{"formula": "AlGa2BP4", "sg": "Amm2", "case": "-4.5% uniaxial strain along [010]", "xc": "GFN1-xTB (tight binding)", "strain energy per atom [meV per atom]": 16.28, "applied uniaxial stress (σ > 0 for tension) [GPa]": -6.072}
{"formula": "ZnCdMg2O4", "sg": "P4mm", "case": "-3% biaxial strain in the (001) plane", "xc": "BLYP", "remark": "doubtful: it relaxed to a cell whose proportions differ from the given one's by over 8%", "strain energy per atom [meV per atom]": 0.890, "average of the two in-plane principal stresses (tension taken as positive) [GPa]": -0.994}
{"formula": "Ga2Al3O8", "sg": "C2/m", "case": "-2% biaxial strain in the (010) plane", "xc": "SevenNet-0 (machine-learned potential)", "strain energy per atom [meV per atom]": 7.716, "average of the two in-plane principal stresses (tension taken as positive) [GPa]": -6.197}
{"formula": "Ga3Mg6Si2Ge", "sg": "C2", "case": "-1.6% biaxial strain in the (001) plane", "xc": "PET-OMAD-S (machine-learned potential)", "strain energy per atom [meV per atom]": 3.821, "average of the two in-plane principal stresses (tension taken as positive) [GPa]": -2.053}